Calculations on interstitial F in Hf3ZrN4 (P63/mmc) with SCAN yield an interstitial fluorine binding energy of 1.44 eV, a lattice volume expansion due to a single fluorine interstitial of 10.1 Å3 and a F-induced change in net cell magnetic moment (one atom added) of 0.00 μ_B.
With r²SCAN, we obtain for F at an interstitial site (F_i) in monoclinic Zr6C3O2 (C2/m, monoclinic) an interstitial fluorine binding energy of 3.68 eV, a lattice volume expansion due to a single fluorine interstitial of 4.4 Å3 and a F-induced change in net cell magnetic moment (one atom added) of 0.00 μ_B.
Calculations on interstitial F in Zr8CO3 (C2/m) with r²SCAN yield an interstitial fluorine binding energy of 4.30 eV, a lattice volume expansion due to a single fluorine interstitial of 7.3 Å3 and a F-induced change in net cell magnetic moment (one atom added) of 0.00 μ_B.
With r²SCAN, we obtain for interstitial F in Ti4N3 (R-3m) (remark: with one N atom pushed out of its site, with the framework broken) an interstitial fluorine binding energy of 3.18 eV.
Calculations on interstitial F in V8C7 (P4332) with LDA yield an interstitial fluorine binding energy of 2.71 eV, a lattice volume expansion due to a single fluorine interstitial of 4.9 Å3 and a F-induced change in net cell magnetic moment (one atom added) of 0.00 μ_B.
With r2SCAN+rVV10, we obtain for F at an interstitial site (F_i) in monoclinic Sc5SbTe5 (C2/m, monoclinic) an interstitial fluorine binding energy of 3.28 eV, a lattice volume expansion due to a single fluorine interstitial of 14.0 Å3 and a F-induced change in net cell magnetic moment (one atom added) of 0.00 μ_B.
Calculations on F at an interstitial site (F_i) in hexagonal Mn3Sn2Ge (P6/mmm, hexagonal) with r²SCAN yield an interstitial fluorine binding energy of 2.83 eV, a lattice volume expansion due to a single fluorine interstitial of 3.5 Å3 and a F-induced change in net cell magnetic moment (one atom added) of 0.38 μ_B.
Calculations on F at an interstitial site (F_i) in tetragonal Ni2B (I4/mcm, tetragonal) with r²SCAN yield an interstitial fluorine binding energy of -2.78 eV, a lattice volume expansion due to a single fluorine interstitial of 15.3 Å3 and a F-induced change in net cell magnetic moment (one atom added) of 0.00 μ_B.
Calculations on F at an interstitial site (F_i) in tetragonal Rh2WO6 (P4_2/mnm, tetragonal) with r²SCAN yield an interstitial fluorine binding energy of -0.80 eV, a lattice volume expansion due to a single fluorine interstitial of 0.2 Å3 and a F-induced change in net cell magnetic moment (one atom added) of 0.00 μ_B.
Calculations on F at an interstitial site (F_i) in tetragonal Co9Ge4B2 (I-42m, tetragonal) with r²SCAN yield an interstitial fluorine binding energy of 0.55 eV, a lattice volume expansion due to a single fluorine interstitial of 18.3 Å3 and a F-induced change in net cell magnetic moment (one atom added) of 4.99 μ_B.
Calculations on interstitial F in Y3TaN4 (Cmmm) with r²SCAN yield an interstitial fluorine binding energy of 2.58 eV, a lattice volume expansion due to a single fluorine interstitial of 12.6 Å3 and a F-induced change in net cell magnetic moment (one atom added) of 0.00 μ_B.
With r²SCAN, we obtain for F at an interstitial site (F_i) in tetragonal Mg3Si2 (P4/mbm, tetragonal) an interstitial fluorine binding energy of 4.68 eV, a lattice volume expansion due to a single fluorine interstitial of 4.9 Å3 and a F-induced change in net cell magnetic moment (one atom added) of 0.00 μ_B.